DFT results

AlF3 (P4/nmm) was studied in r2SCAN shifted to the HSE06 gap, where its optical absorption edge at 1 μm⁻¹ (direct transitions only) equals 10.79 eV, its calculated energy difference ΔE (absorption onset minus band gap) equals 0.76 eV, its optical absorption edge at 10 μm⁻¹ (direct transitions only) equals 11.28 eV, its direct optical absorption coefficient α at λ = 589 nm equals 0.00 per μm and its ideal solar cell efficiency η (thickness L = 0.5 μm, direct absorption) equals 0.0 %.
Within r2SCAN meta-GGA, Ag2InAl2 (P4/mbm) is found to have a formation enthalpy of 0.07 eV/atom.
Within r2SCAN meta-GGA, TaNb2Mo (F-43m) is found to have a spectral reflectance R(λ) at 450 nm of 54 %, a spectral reflectance R(λ) at 550 nm of 54 %, a spectral reflectance R(λ) at 633 nm of 56 % and a spectral reflectance R(λ) at 650 nm of 57 %.
TiCoSn (Pnma) was studied in r2SCAN meta-GGA, where its DOS(EF) (with SOC) equals 0.48 per eV per atom.
MnRh3Zn4 (P4/mmm) was studied in r2SCAN meta-GGA, where its mean Mn Bader volume equals 12.4 Å³, its mean Rh Bader volume equals 16.6 Å³ and its mean Zn Bader volume equals 11.5 Å³.
Within r2SCAN meta-GGA, bonattite (CuSO4·3H2O) is found to have a μ0M of 0.088 T.
Ti2AgAu (P4mm) was studied in r2SCAN meta-GGA, where its ε2^inter(3 eV) equals 17 and its ε2^inter(5 eV) equals 13.
GdDyO2(OH)2 (Pm) was studied in r2SCAN meta-GGA, where its nearest-neighbour O–H distance equals 0.96 Å, its nearest-neighbour Dy–O distance equals 2.27 Å and its nearest-neighbour Gd–O distance equals 2.29 Å.